r2SCAN+D3(BJ) run on tetragonal Ti2GeO6 (P4_2/mnm, No. 136), Bi-on-Ti substitution (Bi_{Ti}), 1/8 substitution (remark: doubtful) finished: net spin moment of the cell = 0.333 μB, largest spin moment on one atom = 0.062 μB
DFT (PBEsol) run on NbPtSi (Pnma), (001) surface, 14.7 Å film finished: density of states within about 0.2 eV of the Fermi level = 0.663 states/eV per atom
HSE12s run on orthorhombic CdHg2SeTe2 (Cmc2_1, No. 36), (010)-oriented surface, 3.9 Å slab finished: electron affinity = 3.79 eV
DFT (r2SCAN) run on monoclinic HgSn3SbAs (P2_1/m, No. 11) finished: volume = 26.9 Å³ per atom
DFT-LDA run on Mg2CuNiGe2, (010) film, about 12 Å thick ({001} on the underlying tetragonal axes), with Zn for the outermost Mg finished: work function = 4.45 eV
DFT (r2SCAN) run on monoclinic Cd4ZnS3Se2 (Cm, No. 8), (010)-oriented surface, 4.1 Å slab finished: calculated band gap = 2.52 eV
OFR2 run on hexagonal ZrAuIn (P6_3/mmc, No. 194) finished: density of states within about 0.2 eV of the Fermi level = 0.357 states/eV per atom
RS-DDH run on monoclinic Li3Ba2NbN4 (C2/c, No. 15) finished: calculated band gap = 3.67 eV
hybrid DFT (HSE06) run on La3P2 (R-3m), (11-20) surface, 6.2 Å film finished: calculated band gap = 0.00 eV
DFT (PBEsol) run on tetragonal NiAl2O4 (I4_1/amd, No. 141), Pt-on-Al substitution (Pt_{Al}), 1/8 substitution finished: density of states within about 0.4 eV of the Fermi level = 0.390 states/eV per atom, spin polarisation near the Fermi level = -99.78 %, net spin moment of the cell = 7 μB, largest spin moment on one atom = 1.448 μB
DFT-LDA run on MoIr3 (P63/mmc) finished: density of states within about 0.4 eV of the Fermi level = 0.638 states/eV per atom
DFT-LDA run on tetragonal Pb2Cl5F (I4mm, No. 107) finished: mean electron effective mass = 0.38 electron masses
hybrid DFT (HSE06) run on Al6AsSb5 (C2) finished: formation energy = -0.33 eV per atom
hybrid DFT (HSE06) run on AgAsO3 (R-3), (10-11) surface, 12.4 Å film finished: calculated band gap = 2.51 eV
DFT (r2SCAN) run on rhombohedral Sc4Pt2AuAg (R-3m, No. 166), neutral Pt-on-Au antisite (Pt_{Au}), 32 atoms per supercell, pure elements as reference finished: formation energy = -0.97 eV
PET-OMat-S (machine-learned potential) run on hexagonal CrRh2 (P6_3/mmc, No. 194) finished: shear modulus (Hill average) = 134.1 GPa, Young's modulus (Hill average) = 338.8 GPa, elastic constant C11 = 457.1 GPa, elastic constant C12 = 162.1 GPa, elastic constant C13 = 116.2 GPa, elastic constant C33 = 447.6 GPa
DFT (PBEsol) run on orthorhombic RhIn5 (Pmma, No. 51), neutral N in an interstitial position (N_{i}), 24-atom host supercell, Rh-rich regime finished: formation energy = 1.15 eV
RS-DDH run on Cd5STe4 (Cm) finished: calculated widest gap near the Fermi level = 1.284 eV, calculated gap between filled and empty levels = 1.284 eV
HSEsol run on tetragonal Sr2PdNi3Sn4 (P-4m2, No. 115) finished: density of states within about 0.4 eV of the Fermi level = 0.458 states/eV per atom
hybrid DFT (HSE06) run on rhombohedral Pd5Sn (R32, No. 155), (10-10)-oriented surface, 4.2 Å slab finished: calculated band gap = 0.00 eV
DFT (PBEsol) run on rhombohedral Sn3P4 (R-3m, No. 166), neutral vacancy on the Sn sublattice (V_{Sn}) (6-fold site), 28-atom host supercell, Sn-rich regime finished: formation energy = 2.24 eV
hybrid DFT (HSE06) run on cubic V3Se (Pm-3n, No. 223) finished: volume = 12.7 Å³ per atom
PET-MAD-S 1.6 (machine-learned potential) run on Nb6PtGa (I4/mmm) finished: volume = 17.4 Å³ per atom
hybrid DFT (HSE06) run on tetragonal La6ZnIn (I4/mmm, No. 139), (100)-oriented surface, 5.3 Å slab finished: calculated band gap = 0.00 eV